DFT results

Compound; Symmetry; Functional; Result
tetragonal NiScB4; I4/mmm; DFT-r2SCAN; "mean Sc Bader volume 10.2 Å3; mean Ni Bader volume 11.2 Å3; mean B Bader volume 8.7 Å3"
tetragonal AuCuCaP; P4/nmm; DFT-r2SCAN; "mean Ca Bader volume 13.3 Å3; mean Cu Bader volume 12.3 Å3; mean Au Bader volume 25.2 Å3; mean P Bader volume 24.2 Å3"
Ta2MoO6; P42/mnm; r2SCAN+U; "mean Ta Bader volume 9.1 Å3; mean Mo Bader volume 13.6 Å3; mean O Bader volume 12.6 Å3"
triclinic Hf2ON2; P1; DFT-r2SCAN; "mean Hf Bader volume 10.7 Å3; mean O Bader volume 12.9 Å3; mean N Bader volume 14.5 Å3"
monoclinic ZnFeY4; C2/c; DFT-r2SCAN; "mean Y Bader volume 22.4 Å3; mean Fe Bader volume 29.6 Å3; mean Zn Bader volume 37.8 Å3"
tetragonal ordered BaPd2Sb0.5As1.5; P-4m2; DFT-r2SCAN; "mean Ba Bader volume 24.7 Å3; mean Pd Bader volume 20.4 Å3; mean Sb Bader volume 23.5 Å3; mean As Bader volume 21.8 Å3"
Ba3Pd2Zn4; C2/m; DFT-r2SCAN; "mean Ba Bader volume 28.8 Å3; mean Pd Bader volume 30.2 Å3; mean Zn Bader volume 24.4 Å3"
tetragonal MgCaSr4; P4/mmm; DFT-r2SCAN; "mean Sr Bader volume 38.7 Å3; mean Ca Bader volume 70.5 Å3; mean Mg Bader volume 61.9 Å3"
ScRhPdZn; F-43m; DFT-r2SCAN; "mean Sc Bader volume 9.6 Å3; mean Rh Bader volume 19.6 Å3; mean Pd Bader volume 18.8 Å3; mean Zn Bader volume 12.6 Å3"
cubic PaMn4Li3O12; Im-3; r2SCAN+U; "mean Li Bader volume 3.2 Å3; mean Mn Bader volume 6.6 Å3; mean Pa Bader volume 13.7 Å3; mean O Bader volume 11.5 Å3"
hexagonal Al2CuHf6; P-62m; DFT-r2SCAN; "mean Hf Bader volume 18.7 Å3; mean Cu Bader volume 20.4 Å3; mean Al Bader volume 22.4 Å3"
tetragonal In16Ni3Ca4; P4/mmm; DFT-r2SCAN; "mean Ca Bader volume 14.4 Å3; mean Ni Bader volume 16.6 Å3; mean In Bader volume 26.4 Å3"
hexagonal Ni3SrGe2; P6_3/mmc; DFT-r2SCAN; "mean Sr Bader volume 19.2 Å3; mean Ni Bader volume 13.7 Å3; mean Ge Bader volume 19.6 Å3"
rhombohedral UAc3K3S8; R-3m; r2SCAN+rVV10; "mean K Bader volume 22.0 Å3; mean Ac Bader volume 25.5 Å3; mean U Bader volume 20.0 Å3; mean S Bader volume 37.1 Å3"
hexagonal NbRb6P4; P6_3mc; r2SCAN+rVV10; "mean Rb Bader volume 30.7 Å3; mean Nb Bader volume 16.4 Å3; mean P Bader volume 44.3 Å3"
Sc6AsN2S3; C2/m; DFT-r2SCAN; "mean Sc Bader volume 10.2 Å3; mean As Bader volume 25.8 Å3; mean N Bader volume 16.4 Å3; mean S Bader volume 24.1 Å3"
triclinic Pt2Rh4Mo; P1; DFT-r2SCAN; "mean Mo Bader volume 12.1 Å3; mean Rh Bader volume 14.0 Å3; mean Pt Bader volume 16.2 Å3"
triclinic MnTlLi2Cl6; P-1; r2SCAN+U+rVV10; "mean Li Bader volume 3.5 Å3; mean Tl Bader volume 32.9 Å3; mean Mn Bader volume 9.5 Å3; mean Cl Bader volume 30.0 Å3"
tetragonal Sn3InPd4Y2; P-4m2; DFT-r2SCAN; "mean Y Bader volume 17.7 Å3; mean Pd Bader volume 22.9 Å3; mean In Bader volume 20.4 Å3; mean Sn Bader volume 22.6 Å3"
trigonal Au4Mg2Ca2Ba3; P-3m1; DFT-r2SCAN; "mean Ba Bader volume 30.9 Å3; mean Ca Bader volume 17.9 Å3; mean Mg Bader volume 14.7 Å3; mean Au Bader volume 49.4 Å3"
Pd8AuAl2; Immm; DFT-r2SCAN; "mean Pd Bader volume 17.3 Å3; mean Au Bader volume 17.2 Å3; mean Al Bader volume 6.1 Å3"
VCr3Ni12; P4/mmm; DFT-r2SCAN; "mean V Bader volume 9.0 Å3; mean Cr Bader volume 9.8 Å3; mean Ni Bader volume 11.4 Å3"
tetragonal Al3TiHf12; P4/mmm; DFT-r2SCAN; "mean Hf Bader volume 20.6 Å3; mean Ti Bader volume 14.8 Å3; mean Al Bader volume 21.8 Å3"
triclinic Co2Tl3Br8; P-1; r2SCAN+U+rVV10; "mean Tl Bader volume 31.4 Å3; mean Co Bader volume 13.6 Å3; mean Br Bader volume 37.0 Å3"
rhombohedral AgTlLi2Cl6; R3; DFT-r2SCAN; "mean Li Bader volume 3.8 Å3; mean Tl Bader volume 18.2 Å3; mean Ag Bader volume 19.8 Å3; mean Cl Bader volume 29.6 Å3"
tetragonal InTl4F5; I4; DFT-r2SCAN; "mean Tl Bader volume 28.2 Å3; mean In Bader volume 21.5 Å3; mean F Bader volume 14.2 Å3"
orthorhombic IrRhV; Cmcm; DFT-r2SCAN; "mean V Bader volume 9.0 Å3; mean Rh Bader volume 14.7 Å3; mean Ir Bader volume 17.1 Å3"
triclinic C14H10O4N2; P-1; r2SCAN+rVV10; "mean C Bader volume 9.3 Å3; mean H Bader volume 5.2 Å3; mean O Bader volume 16.3 Å3; mean N Bader volume 14.4 Å3"
tetragonal Co4Fe5; I4/mmm; DFT-r2SCAN; "mean Fe Bader volume 11.2 Å3; mean Co Bader volume 11.7 Å3"
tetragonal Au2CuGeTe4; I-4; r2SCAN+rVV10; "mean Cu Bader volume 16.6 Å3; mean Au Bader volume 28.1 Å3; mean Ge Bader volume 21.5 Å3; mean Te Bader volume 32.9 Å3"
tetragonal Ga4PdRh3Y2; P-4m2; DFT-r2SCAN; "mean Y Bader volume 15.8 Å3; mean Rh Bader volume 22.2 Å3; mean Pd Bader volume 19.9 Å3; mean Ga Bader volume 15.0 Å3"
BaMgS2; Cmcm; r2SCAN+rVV10; "mean Ba Bader volume 26.7 Å3; mean Mg Bader volume 6.1 Å3; mean S Bader volume 35.6 Å3"